DFT results

According to r2SCAN+rVV10, a surface Ti atom (bonded to 9 Ti, and to Cl of the adsorbate; level with the adsorbate-free surface's top heavy atom; one of 5 alike) beside the adsorbed product of the step WCl5 → WCl4* + Cl* on bare (0001)-oriented titanium surface (coverage 0.84 per nm²) (remark: the product may have lower forms) has a shortest Ti–Ti bond length of 2.75 Å, a length of the longest titanium–titanium bond of 3.08 Å and an interatomic distance of the Ti-Cl bond (substrate to adsorbate) of 2.45 Å.